{"compound": "BaN2", "space_group": "C2/c", "system": "(110) surface", "method": "DFT-PBEsol", "surface energy per unit area [J/m²]": 0.61}
{"compound": "Fe7Ni5", "space_group": "P4/mmm", "system": "(100) surface", "method": "DFT-r2SCAN", "surface energy per unit area [J/m²]": 2.54}
{"compound": "Ba8O17Sb4", "space_group": "Cm", "system": "(40-1) surface", "method": "DFT-r2SCAN", "surface energy per unit area [J/m²]": 0.63}
{"compound": "GeOs", "space_group": "P213", "system": "(221) surface", "method": "DFT-r2SCAN", "remark": "may be polar", "surface energy per unit area [J/m²]": 1.84}
{"compound": "GeNTi6", "space_group": "R-3m", "system": "(11-23) surface", "method": "DFT-r2SCAN", "surface energy per unit area [J/m²]": 2.28}
{"compound": "Br2FOP", "space_group": "Pnma", "system": "(021) surface", "method": "r2SCAN+rVV10", "surface energy per unit area [J/m²]": 0.13}
{"compound": "Be3O4Sr", "space_group": "P-62c", "system": "(10-13) surface", "method": "DFT-r2SCAN", "surface energy per unit area [J/m²]": 1.38}
{"compound": "Co2Si3", "space_group": "Pcca", "system": "(011) surface, NM calculation", "method": "DFT-r2SCAN", "remark": "perhaps lowered by a distortion", "surface energy per unit area [J/m²]": 1.36}
{"compound": "CaMgSi", "space_group": "Pnma", "system": "(102) surface", "method": "DFT-r2SCAN", "surface energy per unit area [J/m²]": 0.97}
{"compound": "PdAu3", "space_group": "I4/mmm", "system": "(112) surface", "method": "DFT-r2SCAN", "surface energy per unit area [J/m²]": 1.06}
{"compound": "Ba4F6O", "space_group": "P42/nmc", "system": "(111) surface", "method": "DFT-r2SCAN", "surface energy per unit area [J/m²]": 0.49}
{"compound": "ferroelectric LiTaO3", "space_group": "R3c", "system": "(11-20) surface", "method": "DFT-r2SCAN", "remark": "perhaps lowered by a distortion", "surface energy per unit area [J/m²]": 1.44}
{"compound": "GaSiO3", "space_group": "P-31m", "system": "(2-1-12) surface", "method": "r2SCAN+rVV10", "surface energy per unit area [J/m²]": 1.46}
{"compound": "S6Sb3Y", "space_group": "P21/m", "system": "(10-1) surface", "method": "r2SCAN+rVV10", "surface energy per unit area [J/m²]": 0.28}
{"compound": "skutterudite As3Co", "system": "(100) surface, NM calculation", "method": "r2SCAN+rVV10", "surface energy per unit area [J/m²]": 1.39}
{"compound": "Zr2Zn", "space_group": "I4/mmm", "system": "(116) surface", "method": "DFT-r2SCAN", "surface energy per unit area [J/m²]": 1.79}
{"compound": "PdIrO4", "space_group": "P2/m", "system": "(10-2) surface", "method": "DFT-r2SCAN", "surface energy per unit area [J/m²]": 1.33}
{"compound": "Ti3Zr", "space_group": "P63/mmc", "system": "(10-11) surface", "method": "DFT-r2SCAN", "surface energy per unit area [J/m²]": 2.07}
{"compound": "Au8Sr3", "space_group": "Immm", "system": "(112) surface", "method": "DFT-r2SCAN", "surface energy per unit area [J/m²]": 0.66}
{"compound": "B2Co5Si", "space_group": "I4/mcm", "system": "(102) surface", "method": "DFT-r2SCAN", "surface energy per unit area [J/m²]": 2.31}
{"compound": "NaO3PbRb", "space_group": "C2/c", "system": "(20-1) surface", "method": "r2SCAN+rVV10", "surface energy per unit area [J/m²]": 0.68}
{"compound": "Fe2Si2Y", "space_group": "I4/mmm", "system": "(116) surface", "method": "DFT-r2SCAN", "surface energy per unit area [J/m²]": 1.81}
{"compound": "Sc6Ni2In", "space_group": "Immm", "system": "(100) surface, no spin", "method": "DFT-r2SCAN", "surface energy per unit area [J/m²]": 1.39}
{"compound": "Al2O7Si2", "space_group": "C2/c", "system": "(11-1) surface", "method": "r2SCAN+rVV10", "surface energy per unit area [J/m²]": 1.26}
{"compound": "Bi3S6Sb", "space_group": "P21/m", "system": "(001) surface", "method": "r2SCAN+rVV10", "surface energy per unit area [J/m²]": 0.32}
{"compound": "Fe5Mn3", "space_group": "Cmmm", "system": "(001) surface", "method": "DFT-r2SCAN", "surface energy per unit area [J/m²]": 2.04}
{"compound": "AlIn3N4", "space_group": "Cm", "system": "(31-3) surface", "method": "DFT-r2SCAN", "surface energy per unit area [J/m²]": 1.57}
{"compound": "Ti3GeN2", "space_group": "P63/mmc", "system": "(20-21) surface", "method": "DFT-r2SCAN", "surface energy per unit area [J/m²]": 1.68}
{"compound": "LuO19Ta7", "space_group": "P-6c2", "system": "(10-11) surface", "method": "DFT-r2SCAN", "surface energy per unit area [J/m²]": 1.41}
{"compound": "ZnBeGe2N4", "space_group": "I-42m", "system": "(110) surface", "method": "DFT-r2SCAN", "remark": "may be polar", "surface energy per unit area [J/m²]": 2.56}
{"compound": "CoFe6Ge", "space_group": "R3m", "system": "(0001) surface", "method": "DFT-r2SCAN", "surface energy per unit area [J/m²]": 2.06}
{"compound": "monoclinic AsGe", "space_group": "C2/m", "system": "(20-1) surface", "method": "r2SCAN+rVV10", "surface energy per unit area [J/m²]": 0.17}